DFT results

formula	symmetry	functional	computed band gap E_g [eV]
Co₅Ge	Amm2	r2SCAN	0.0